Calculated properties

According to HSEsol, Ge at the Ga position paired with Li at the Ga position in GaN (lowest-energy configuration for each charge state) (remark: not checked against measurements) has a transition level above valence band (0/-1) of 0.76 eV, a pressure coefficient of the transition level's height above the valence band (0/-1) of -8 meV/GPa and a pressure coefficient of the transition level's depth below the conduction band (0/-1) of 45 meV/GPa.